Calculated properties

Compound; Case; Functional; Remark; Fermi level, counted upwards from the conduction band minimum, at which the ion takes two electrons and parts into a neutral O vacancy and a distant ion (charge +1) [eV]
substitutional fluorine impurity (F_O) in amorphous In-Ga-Zn-O of composition In:Ga:Zn = 1:3:6; 3-fold O site, pre-defect distances 1.82/1.90 Å to Ga and 2.02 Å to Zn; HSE06 (relaxed in HSE06); "a learned potential made the glass; not checked against measurements; one site in one model"; -0.08
F on O's site in amorphous Ga-Zn oxide (Ga:Zn = 2:1); at an O site originally bonded to Ga at 1.81 Å, Ga at 1.88 Å, Zn at 1.99 Å; HISS; "a learned potential made the glass; not checked against measurements; one site in one model; includes a lasting rearrangement of the glass"; -0.34
substitutional fluorine impurity (F_O) in amorphous In-Ga-Zn-O of composition In:Ga:Zn = 4:1:1; O site originally coordinated by Zn (1.96 Å) and three In (2.09, 2.14 and 2.20 Å); DD-PBE0; "a learned potential made the glass; not checked against measurements; one site in one model"; 0.56
F on O's site in amorphous In-Ga-Zn oxide (In:Ga:Zn = 2:1:2); at an O site originally bonded to Ga at 1.78 Å, Ga at 1.91 Å, In at 2.15 Å; r²SCAN; "a learned potential made the glass; not checked against measurements; one site in one model"; 0.84
substitutional fluorine impurity (F_O) in amorphous In-Ga-Zn-O of composition In:Ga:Zn = 1:2:1; O site with d(O–Ga) = 1.84 Å, d(O–Zn) = 1.92 Å, d(O–In) = 2.10 Å in the defect-free cell; r²SCAN; "a learned potential made the glass; not checked against measurements; one site in one model; includes a lasting rearrangement of the glass"; 0.92
substitutional chlorine impurity (Cl_O) in amorphous In-Ga-Zn-O of composition In:Ga:Zn = 3:1:1; O site originally coordinated by Ga (1.87 Å) and three In (2.18, 2.25 and 2.30 Å); r²SCAN; "a learned potential made the glass; not checked against measurements; one site in one model"; 0.59
substitutional chlorine impurity (Cl_O) in amorphous In-Ga-Zn-O of composition In:Ga:Zn = 4:2:3; O position, pre-defect bond distances (Å): 1.82 (Ga), 1.97 (Zn), 2.02 (Zn), 2.26 (In); HISS; "a learned potential made the glass; not checked against measurements; one site in one model; includes a lasting rearrangement of the glass"; 0.07
F on O's site in amorphous In-Ga-Zn oxide (In:Ga:Zn = 10:1:1); at an O site originally bonded to In at 2.07 Å, In at 2.10 Å, In at 2.16 Å; HISS; "a learned potential made the glass; not checked against measurements; one site in one model"; 0.71
F dopant at the O site of amorphous In-Zn-O with cation ratio In:Zn = 1:2; on a host O site, original nearest neighbours Zn (1.95 Å), Zn (2.03 Å), In (2.12 Å) and In (2.51 Å); HSE06 (relaxed in HSE06); "a learned potential made the glass; not checked against measurements; one site in one model"; 0.60
F dopant at the O site of amorphous In-Ga-O with cation ratio In:Ga = 3:1; O site originally coordinated by Ga (1.85 Å) and three In (2.17, 2.31 and 2.32 Å); HSE; "a learned potential made the glass; not checked against measurements; one site in one model"; 0.92
F dopant at the O site of amorphous In-Zn-O with cation ratio In:Zn = 1:1; 3-fold O site, pre-defect distances 1.87/1.95 Å to Zn and 2.03 Å to In; HSE; "a learned potential made the glass; not checked against measurements; one site in one model"; 0.28
F on O's site in amorphous InGaZnO4 of low density (4.75 g/cm³); at an O site originally bonded to Ga at 1.82 Å, In at 2.06 Å, In at 2.11 Å; HISS; "a learned potential made the glass; not checked against measurements; one site in one model"; 0.05